First-principles data

Ba2AuCu in Amm2, (110) slab, film thickness 9.7 Å by HISS → E_vac − EF 2.4 eV